Task: estimate the r2SCAN+rVV10 with HSE06 band edges result for RbTmS₂ (0001)/TiO₂ (101) [I4₁/amd] (remark: 4f levels left out).
Answer: valence offset (film less substrate) 3.09 eV and conduction offset (film less substrate) 2.68 eV